[a mean-field microkinetic model on r2SCAN+rVV10//rev-vdW-DF2 (worse than guessing on published processes)] PtF6/HCOOH thermal ALD process for Pt on Pt(111), doses: 10 Pa for 2 s then 100 Pa for 10 s, with 5 s purges (remark: this model missed its lab check; no growth of Pt, with solid PtF4 favoured; that may be false, as this functional puts deposition too far uphill): net GPC (Pt, 100 °C) = 0.00 atoms/nm²